DFT results

When LaPdMnGe2 [I-4m2] is calculated with DFT-PBEsol, the bulk modulus is 107 GPa. We ran PET-OMAD-S (machine-learned potential) on orthorhombic Sc2LiAlGa [Pmc21] and found that its bulk modulus is 59 GPa. When cubic RbCuH2 [Fd-3m] is calculated with DFT (LDA), the bulk modulus is 48 GPa. When tetragonal SrCa4Mg [P4/mmm] is calculated with DFT-PBEsol, the bulk modulus is 18 GPa. We ran PET-OMat-S (machine-learned potential) on tetragonal Zr3Fe2Ir [P4/mmm] and found that its bulk modulus is 155 GPa. We ran DFT-PBEsol on tetragonal SrCaGe [P4/nmm] and found that its bulk modulus is 33 GPa. We ran MACE-MPA-0 (machine-learned potential) on AlIn2N2Sb [Cm] (remark: doubtful: it relaxed to a cell whose proportions differ from the given one's by over 8%) and found that its bulk modulus is 85 GPa. When tetragonal LaPdZnGe2 [I-4m2] is calculated with DFT-PBEsol, the bulk modulus is 105 GPa. When trigonal TlNO2 [P3121] is calculated with MACE-MPA-0 (machine-learned potential), the bulk modulus is 22 GPa. We ran DFT-PBEsol on tetragonal Sr2Pd4As3 [I-4m2] and found that its bulk modulus is 97 GPa. When hexagonal ZrNbN2 [P63mc] is calculated with PET-OMAD-S (machine-learned potential), the bulk modulus is 273 GPa. When tetragonal Cs8K2Cu2O4TeS [I4/mmm] is calculated with MACE-MPA-0+D3(BJ) (machine-learned potential), the bulk modulus is 23 GPa. We ran MACE-MPA-0 (machine-learned potential) on orthorhombic V5Sn [Cmmm] and found that its bulk modulus is 142 GPa. When tetragonal VAu3 [P4/nmm] is calculated with DFT-PBEsol, the bulk modulus is 178 GPa. We ran DFT-PBEsol on tetragonal Pd7CuAs2 [I4/mmm] and found that its bulk modulus is 172 GPa. When In7GaAs6Sb2 [Pm] is calculated with DFT-PBEsol, the bulk modulus is 53 GPa. We ran PET-OMat-S (machine-learned potential) on rhombohedral ordered Zr0.5Ti0.5As [R3m] and found that its bulk modulus is 117 GPa. We ran DFT-r2SCAN on triclinic ordered AgZnAl0.5Ga0.5Se3 [P1] and found that its bulk modulus is 60 GPa. When trigonal ordered Hg2NI0.25Cl0.75 [P-3m1] is calculated with PET-OMat-S (machine-learned potential), the bulk modulus is 46 GPa. We ran DFT-PBEsol on Mg2Hf2Pt3 [R-3m] and found that its bulk modulus is 124 GPa. We ran DFT-HSE06 on orthorhombic VMo [Pmmn] and found that its bulk modulus is 250 GPa. We ran PET-OMat-S (machine-learned potential) on cubic ordered RuGe0.5Si0.5 [Fm-3m] and found that its bulk modulus is 226 GPa. We ran EAM (force field) on orthorhombic Au6Cu5 [Immm] and found that its bulk modulus is 131 GPa. We ran DFT-PBEsol on monoclinic K2Na2ThO4 [C2/m] and found that its bulk modulus is 45 GPa. When tetragonal Pt3AuPd2Cu6 [I4mm] is calculated with EAM (force field) (remark: doubtful: it relaxed to a cell whose proportions differ from the given one's by over 8%), the bulk modulus is 161 GPa. When orthorhombic Ta5VCrGa [Pmm2] is calculated with DFT-r2SCAN (remark: doubtful), the bulk modulus is 179 GPa. When monoclinic Sn3PtS8 [P2/m] is calculated with SevenNet-l3i5+D3(BJ) (machine-learned potential), the bulk modulus is 41 GPa. We ran PET-MAD-S 1.6 (machine-learned potential) on Mg4Rh2Ag3 [P-3m1] and found that its bulk modulus is 94 GPa. We ran DFT-PBEsol on trigonal ordered Cd0.75Hg0.25S0.5Te0.5 [P3m1] and found that its bulk modulus is 48 GPa. When Y2RhAl8 [P4/mmm] is calculated with PET-OMat-S (machine-learned potential), the bulk modulus is 86 GPa. We ran MACE-MPA-0 (machine-learned potential) on hexagonal Mg2Al3B10 [P6/mmm] and found that its bulk modulus is 225 GPa. We ran DFT-PBEsol on tetragonal IrRhGe4 [I41/amd] and found that its bulk modulus is 148 GPa.